Simulation summary

formula	case	method	remark	result
the reaction ZrF4* + Si* → ZrF3* + SiF* on Si-terminated ZrSi2(021) (axes c < a < b)	-	optB88-vdW//rev-vdW-DF2	this method puts whole depositions too far uphill	reaction energy (each species adsorbed separately) -0.09 eV
CH3CH(CH3)NCHCHNC(CH3)CH3* + O* → CH3CH(CH3)NCHCNC(CH3)CH3* + OH* step on the (111) surface of Ni	-	r2SCAN+rVV10//rev-vdW-DF2	not checked against measurements	reaction energy (each species adsorbed separately) -0.18 eV
the reaction SiHSi* → SiH* + Si* on Rh(100)	-	optB88-vdW//rev-vdW-DF2	not checked against measurements; an adsorbate has partly split	reaction energy (each species adsorbed separately) -0.17 eV
β-Si3N4(0001) with surface group densities of 6.0 nm⁻² for NH2 and 6.0 nm⁻² for NH	etch step (*N)2(*NH)ZrF + HCl(g) → (*N)2ZrClF···*NH2 (HCl adding across the Zr-N back bond (to *NH); Zr in place of the reacting Si atom; the site also has a dative bond to *NH), A_cell = 1.50 nm²	HSE06-D3(BJ)//r2SCAN+rVV10	not checked against measurements	reaction energy (from the separated reactants to the product) -1.54 eV
CH3OH* → CH3O* + H* on Ru(10-15) already carrying 5.9 × 10¹⁴ C2H5/cm²	slab cell with a surface area of 1.35 nm²	r2SCAN+rVV10//rev-vdW-DF2	not checked against measurements; the layer rearranges into a higher form than its reference, and a lower one may exist; the layer rearranges into a lower form than its reference; the layer has a lower arrangement that the search missed; the search may have missed a lower arrangement of the layer	reaction energy (each species adsorbed separately) -0.45 eV
the reaction HCHO* → CH2* + O* on Ir(111) precovered with 1.9 (MeCp) per nm²	1.61 nm² cell	rev-vdW-DF2	not checked against measurements; an adsorbed state may be short-lived	reaction energy (each species adsorbed separately) -0.18 eV
H:Si(100)-2×1 with both atoms of every dimer singly terminated	reaction Si-H* + SiH3Me → Si-SiH2Me* + H2 (ligand exchange on a hydrogen-ended surface), A_cell = 1.18 nm²	r2SCAN+rVV10	not checked against measurements; a state may be no true minimum	reaction energy (from the separated reactants to the adsorbed products, before desorption) -0.24 eV; desorption energy of the gaseous product 0.04 eV
pristine Co(0001) surface	reaction WF4* → WF3* + F* (further dissociation; following WF6 → WF5* + F* and then WF5* → WF4* + F*; the grafted W is bonded to five Co of the surface), in-plane supercell area 0.84 nm²	rev-vdW-DF2//r2SCAN+rVV10	not checked against measurements	reaction energy 1.04 eV; reaction energy (to the product, at the best site found) 0.86 eV
Si32C16O48H32 supercell representing OSG (SiCOH) with one CH2 bridge per three oxygen bridges	reaction Si-C + HBr → Si-Br + H-C of one molecule with one Si-C bond, for one 1.87 Å Si–C bond selected for low transition-state energy, attacked Si coordinated by 2 O and 2 C, leaving C by 2 H and 2 Si, at 109°, 110° and 111° to the breaking bond	r2SCAN on r2SCAN+rVV10 geometries	the same calculation in r2SCAN+rVV10 missed its lab check on reaction energies; the glass is a bond-switching model	reaction energy (from the free gas and the empty glass, negative if favourable) 0.32 eV
the reaction Al(N(CH3)2)(acac)* → Al(acac)* + N(CH3)2* on Al/Cu-terminated θ-CuAl2(101)	acac: acetylacetonate	optB88-vdW//rev-vdW-DF2	this method puts whole depositions too far uphill	reaction energy (each species adsorbed separately) 0.68 eV
α-cristobalite SiO2(101) with a single-silanol density of 4.9 nm⁻²	reaction O-SiH3* + OH → O-SiH2* + H2O (hydrogen abstraction by a radical; following O-H* + SiH3(NiPr2) → O-SiH3* + HNiPr2; the grafted Si is bonded to one O of the surface), A_cell = 1.63 nm²	HSE06-D3(BJ)//r2SCAN+rVV10 with a CCSD(T) cluster correction	not checked against measurements	reaction energy (from the separated reactants to the separated products) -1.14 eV; reaction energy (from the separated reactants to the adsorbed products, before desorption) -1.72 eV; desorption energy of the gaseous product 0.58 eV
amorphous GeSe	reaction Ge-Ge + CH3OH → Ge-OCH3 + H-Ge of one molecule with one Ge-Ge bond, lowest found in a search over such bonds	r2SCAN on r2SCAN+rVV10 geometries	the same calculation in r2SCAN+rVV10 missed its lab check on reaction energies; a learned potential made the glass	reaction energy (from the free gas and the empty glass, negative if favourable) 0.99 eV
reaction Ni(Cp)* + H* → Ni* + CpH* on Al-terminated NiAl(100)	-	optB88-vdW//rev-vdW-DF2	this method puts whole depositions too far uphill	reaction energy (each species adsorbed separately) -0.05 eV
Si52N56H16 supercell representing Si-rich amorphous SiN:H with 13 at% H	reaction Si-N + HBr → Si-Br + H-N of one molecule with one Si-N bond, at one 1.82 Å bond picked as typical, with the attacked Si bonded to 3 N and 1 Si, and the leaving N to 3 Si at angles of 104° and 113° to the bond	rev-vdW-DF2 on r2SCAN+rVV10 geometries	the same calculation in r2SCAN+rVV10 missed its lab check on reaction energies; the glass is a bond-switching model; the molecule falls apart with no barrier; the attacked bond doesn't fully break	reaction energy (from the free gas and the empty glass, negative if favourable) 0.02 eV
the reaction Zr(cyclo[CCHCHCHCH])CpCl2* → ZrCpCl2* + cyclo[CCHCHCHCH]* on Al-terminated D023-ZrAl3(110)	-	optB88-vdW//rev-vdW-DF2	this method puts whole depositions too far uphill	reaction energy (each species adsorbed separately) 0.01 eV
non-crystalline Hf2Si2O5N2	reaction Si-O + H2 → Si-H + H-O of one molecule with one Si-O bond, single reactive Si–O bond (1.61 Å, chosen for low TS energy), attacked Si coordinated to 3 O and 1 N, leaving O coordinated to 1 Si and 1 Hf, making 97° with the bond	PBE0-D3(BJ) on r2SCAN+rVV10 geometries	the same calculation in r2SCAN+rVV10 missed its lab check on reaction energies; a learned potential made the glass; other bonds change too; the search is unsure in glasses with a metal; the attacked bond doesn't fully break	reaction energy (from the free gas and the empty glass, negative if favourable) 0.91 eV